First-principles data

## Zn2PCl [No. 156], +3% biaxial strain in (0001), no Poisson relaxation
PBE+D3 results
strain energy Es: 15.85 meV per atom
mean in-plane normal stress in the tension-positive convention: 3.721 GPa